Calculated properties

Formula  System  Theory  Core-level Cu 2p3/2 binding energy (from the Fermi level, calibrated to one measured line) [eV]  Core-level Cu 2p3/2 binding-energy shift (relative to the substrate's own line) [eV]  Initial-state part of the Cu 2p3/2 shift (relative to the substrate's own line) [eV]  Final-state (screening) part of the Cu 2p3/2 shift (relative to the substrate's own line) [eV]
bare (111)-oriented copper surface  surface Cu atom (bonded to 9 Cu, and to N of the adsorbate; 0.1 Å above the adsorbate-free surface's top heavy atom; one of 2 alike) beside intact adsorbed NH2, adsorbate coverage of 1.14 per nm²  r²SCAN ΔSCF on r²SCAN+rVV10 geometries  932.50  -0.31  -0.12  -0.19